DFT results

DFT-r2SCAN predicts that near-interface V_O, monoclinic HfO2(001) on amorphous SiO2 (5.9 Å inside the m-HfO2 layer, measured from interface 1) (remark: one site in one model; shallow levels aren't counted) has a lowest-formation-energy charge state at the VBM of monoclinic HfO2 of 2 e and a stable charge with the Fermi level at the CBM of monoclinic HfO2 of -1 e.